Calculated properties

Calculations on F on O's site next to a vacancy of In in bixbyite In2O3 (space group Ia-3) (on the In site with 6 O neighbours at a mean 2.19 Å, net spin 2 μB at charge +2 and 1 μB at charge +1) with DD-r²SCAN + one-dimensional multiphonon theory with HSE06 coupling (remark: the same atoms are lower as another defect; other routes probably dominate; such values missed their lab check badly, and real capture can be far faster) yield a direct multiphonon electron capture cross-section at room temperature, charge state +2 of 2e-17 cm². With B3LYP-D4/C-PCM, we obtain for the second transition structure for H₂O₂ oxidation of the Al-N bond in water, AlCl₂(H₂O)-NH₂ cluster representing AlN (3 further explicit waters, etchant at 1 mol/L, multistep oxidation; at this point: N-O forms, Al-N breaks, O-O breaks and 2 H transfers) an Al-N bond distance (bond to the leaving group) of 2.564 Å and an unsigned wavenumber of the imaginary mode of 491 cm-1.